DFT results

Q: What does r2SCAN+rVV10//rev-vdW-DF2 give for the reaction Rh(C2H4)2(Cp)* → Rh(C2H4)(Cp)* + C2H4* on Al/Rh-terminated RhAl(110) (remark: the same calculation in rev-vdW-DF2 missed its lab check; only an estimate, as no saddle converged)?
A: The energy barrier for the surface reaction from the adsorbed initial state is 1.58 eV and the apparent activation energy relative to the gas-phase reactant is 0.63 eV.

Task: estimate the PBEsol on r2SCAN+rVV10 geometries result for a free-standing (100) film of 8 cation layers cut from tetragonal (P42/nmc) ZrO2 (indexed on a 3.6 × 3.6 × 5.2 Å cell, with 1 × (O added as a peroxide) on each face per 37 Å² cell) (remark: not checked against measurements).
Answer: E<sub>rel</sub> of the parent crystal (reference: bulk monoclinic P21/c) 78.7 meV per cation

Task: estimate the harmonic transition-state theory on optB88-vdW//rev-vdW-DF2 result for CCHCHCC(C)O(ads) → CCHCHC(ads) + CCO(ads) on Ir(111) (remark: the same calculation in rev-vdW-DF2 missed its lab check on barriers).
Answer: log10 of the rate constant of the forward reaction in s⁻¹ at 200 °C 5.2, log10 of the rate constant of the forward reaction in s⁻¹ at 300 °C 6.6, log10 of the rate constant of the forward reaction in s⁻¹ at 400 °C 7.6 and log10 of the reverse rate constant in s⁻¹ at 300 °C, per site at unit coverages 2.4

Task: estimate the r2SCAN with semicore states result for an In atom (bonded to 6 O at 2.13 to 2.37 Å) in a-In–Ga–Zn–O with cation ratio In:Ga:Zn = 1:1:2 (defect-free, quenched sample 3) (remark: such values missed their lab check, which had only other elements; a learned potential made the glass).
Answer: ¹¹⁵In quadrupole coupling C_Q (eQV_zz/h) -131 MHz

Q: What does LAK ΔSCF on r2SCAN geometries give for the nearest metal to an H on metal at an O vacancy holding one H (charge +1) in a-In–Ga–Zn–O with cation ratio In:Ga:Zn = 3:2:1 (remark: not checked against measurements; a learned potential made the glass; some sites include a lasting rearrangement of the glass)?
A: The dispersion (1 s.d.) of indium 3d core-level shifts among the 5 such sites occupied by indium is 0.36 eV.

Task: estimate the rev-vdW-DF2 result for WOCl<sub>4</sub> in I4, no. 79 (remark: has imaginary modes).
Answer: phonon cutoff frequency ν<sub>max</sub>, excluding LO–TO splitting 977 cm-1, phonon zero-point energy 0.043 eV per atom and molar vibrational entropy at 298 K (per mole of formula units) 191.6 J/(mol K)

Q: What does DFT-r2SCAN give for wurtzite Al0.67Sc0.33N with La on 8.33% of the cation sites ((0001) film at 0% biaxial strain, one quasi-random Al28Sc16La4N48 cell, single domain) (remark: not checked against measurements)?
A: The C<sub>11</sub> is 254 GPa, the C<sub>12</sub> is 135 GPa, the C<sub>13</sub> is 119 GPa, the C<sub>33</sub> is 213 GPa and the C<sub>44</sub> is 81 GPa.

Task: estimate the optB88-vdW//rev-vdW-DF2 result for SiCl2F2 adsorbed on Si-terminated TaSi2(10-12) (remark: the same calculation in rev-vdW-DF2 missed its lab check).
Answer: adsorption energy E<sub>ads</sub> (negative = bound) -0.43 eV and formation energy with HF(g), SiH<sub>4</sub>(g), HCl(g) and H<sub>2</sub>(g) as reference species -4.72 eV